La₆MnSn₂S₁₄ (P3, no. 143), recoil-free γ-ray resonance absorption by tin-119 | r²SCAN | mean isomer shift δ with respect to CaSnO₃ or SnO₂: 1.32 mm/s
BiSn4Te7 (P-3m1), 119Sn Mössbauer spectrum | r2SCAN+rVV10 | mean isomer shift δ with respect to CaSnO₃ or SnO₂: 2.78 mm/s
Sr₂Rh₄Sn₃ (Cmce, no. 64), recoil-free γ-ray resonance absorption by tin-119 | r²SCAN | mean isomer shift δ with respect to CaSnO₃ or SnO₂: 1.67 mm/s
Ca₂Pd₄Sn₃As (P4̄m2, no. 115), recoil-free γ-ray resonance absorption by tin-119 | r²SCAN | mean isomer shift δ with respect to CaSnO₃ or SnO₂: 1.88 mm/s
Nb₁₂GaSn₃ (Pmmm, no. 47), recoil-free γ-ray resonance absorption by tin-119 | r²SCAN | mean isomer shift δ with respect to CaSnO₃ or SnO₂: 1.40 mm/s
BaAuInSn₂ (Imm2, no. 44), recoil-free γ-ray resonance absorption by tin-119 | r²SCAN | mean isomer shift δ with respect to CaSnO₃ or SnO₂: 2.20 mm/s
Sr2Au4InSn3 (P-4m2), 119Sn Mössbauer spectrum | r²SCAN | mean isomer shift δ with respect to CaSnO₃ or SnO₂: 1.92 mm/s
BaSn₅ (Immm, no. 71), recoil-free γ-ray resonance absorption by tin-119 | r²SCAN | mean isomer shift δ with respect to CaSnO₃ or SnO₂: 2.47 mm/s